Computed values

Task: estimate the DFT-r2SCAN result for Cu4ZrHf2Si4 in #71.
Answer: field gradient Vzz (Hf) 5.79 ×10²¹ V/m², field gradient's asymmetry (Hf) 0.50, quadrupole coupling size (Hf) 472 MHz, highest NQR line (Hf) 98.5 MHz, field gradient Vzz (Zr) 2.59 ×10²¹ V/m² and field gradient's asymmetry (Zr) 0.83

Q: What does DFT-r2SCAN give for In2Rh4CrSc in #123?
A: The electrons per atom (filled shells, Sc 3d) is 1.8, the band centre from the Fermi level (filled shells, Sc 3d) is -2.64 eV, the electrons per atom (filled shells, Cr 3d) is 4.8, the band centre from the Fermi level (filled shells, Cr 3d) is -1.85 eV, the electrons per atom (filled shells, Rh 4d) is 8.4 and the band centre from the Fermi level (filled shells, Rh 4d) is -2.53 eV.

When Mg(IO3)2·4H2O (P21/c) is measured, the density is 3.283 g/cm³.
Task: estimate the r²SCAN+rVV10 result for Mg(IO3)2·4H2O in P21/c.
Answer: energy above hull 1 meV/atom, cohesive energy 3.53 eV/atom, density 3.39 g/cm³ and formation energy with spin-orbit coupling -1.053 eV/atom

Task: estimate the DFT-r2SCAN result for Zr6PdN in P-1.
Answer: permittivity at 633 nm (ε1) 0.30 and permittivity at 633 nm (ε2) 22

Task: estimate the DFT-r2SCAN result for GaIrZr in #62.
Answer: absorption of a small sphere in water (400 to 700 nm) 13 μm²/μm³ and absorption of a small sphere in water (700 to 1350 nm) 5.1 μm²/μm³

Q: What does DFT-r2SCAN give for Fe8Hf3Mg in #160?
A: The resistivity times mean free path along worst axis is 27.5 ×10⁻¹⁶ Ω m² and the spin polarisation of current is 50 %.

Q: What does DFT-r2SCAN give for ReCa2LiN4 in #11?
A: The electron density of states mass is 1.1 m_e, the effective density of conduction states at 300 K is 2.7e+19 per cm³, the distance to the next conduction band is 0.86 eV, the hole mass is 1.5 m_e, the hole density of states mass is 3.1 m_e and the effective density of valence states at 300 K is 1.3e+20 per cm³.

Task: estimate the DFT-r2SCAN result for Sc2Hf2BiSb in I4mm.
Answer: resistivity times mean free path along worst axis 21.9 ×10⁻¹⁶ Ω m²

Task: estimate the r²SCAN+rVV10 result for BaHfSe3 in P63/mmc.
Answer: nearest neighbours (Hf–Se) 2.65 Å and nearest neighbours (Ba–Se) 3.58 Å

Q: What does DFT-r2SCAN give for Ir6Ru2Ni in #12?
A: The mean Bader charge (Ni) is 0.25 e, the mean Bader charge (Ru) is 0.33 e and the mean Bader charge (Ir) is -0.15 e.

Q: What does r²SCAN shifted to the HSE06 gap give for Th2PON in P3m1?
A: The refractive index at 589 nm (across c) is 3.16 and the refractive index at 589 nm (along c) is 3.18.

Q: What does DFT-r2SCAN give for Sn-119 Moessbauer spectrometry of SnCoF6 in #148?
A: The isomer shift against CaSnO3 or SnO2 (Sn) is -0.30 mm/s, the quadrupole splitting (Sn) is 0.06 mm/s, the field gradient Vzz (Sn) is -0.74 ×10²¹ V/m² and the field gradient's asymmetry (Sn) is 0.00.

Task: estimate the DFT-r2SCAN result for La10Si8N3 in #189.
Answer: interband ε2 (3 eV) 14 and interband ε2 (5 eV) 9.1

Task: estimate the r²SCAN+U shifted to the HSE06 gap result for NbNi2BO6 in #62.
Answer: refractive index at 589 nm (along a) 2.06, refractive index at 589 nm (along b) 2.21 and refractive index at 589 nm (along c) 2.14

Q: What does DFT-r2SCAN give for Cd3AuLi8 in #8?
A: The unscreened plasma energy of free electrons is 5.76 eV, the least unscreened plasma energy over polarisations is 5.33 eV, the lowest plasmon is 8.37 eV, the plasmonic quality −ε1/ε2 at 633 nm is 3.1, the sunlight absorbed by an opaque piece is 20 % and the daylight through a 10 nm film is 52 %.

Q: What does DFT-r2SCAN give for Ir-193 Moessbauer spectrometry of IrRh3V12 in #47?
A: The isomer shift against Ir metal (Ir) is 2.44 mm/s.